OH-terminated α-cristobalite SiO2(101) with 4.9 OH nm⁻² as single silanols, reaction Al-O-H* + SiMe3(NMe2) → Al-O-SiMe3* + HNMe2 (next cycle's ligand exchange; following O-H* + AlMe3 → O-AlMe2* + CH4 and then O-AlMe2* + H2O → O-AlMe(OH)* + CH4 and then O-AlMe(OH)* + H2O → O-Al(OH)2* + CH4; the grafted Al is bonded to one O and one OH of the surface), simulation box cross-sectional area: 1.63 nm2
functional: r²SCAN+rVV10
remark: the saddle covers only a later part of the step; the starting surface has a lower form; charges from the smooth valence density
QTAIM charge on the reacting Si atom at the transition state: 2.87 e
QTAIM charge on the reacting N atom at the transition state: -1.29 e

amorphous form of InGaZnO4, In atom (bonded to 5 O; 3.25 Å from the defect) at an O vacancy holding one H (charge -1; as H on metal; the missing O was bonded to 1 Ga and 3 Zn; nearest metals Zn at 1.6 Å, Zn at 1.8 Å, Ga at 1.9 Å, Zn at 2.0 Å and In at 3.4 Å)
functional: r2SCAN meta-GGA
remark: not checked against measurements; a learned potential made the glass; metals trap two of the electrons, and in HSE06 such forms are almost never as stable as charge +1; without the cell's charged background, about 0.2 eV higher per unit of positive charge; with the core hole its sign may differ
ΔE_B(In 1s, initial state) with respect to the pristine-film In average: 0.31 eV
initial-state ΔBE(In 1s) vs. the same atom without the defect: 0.04 eV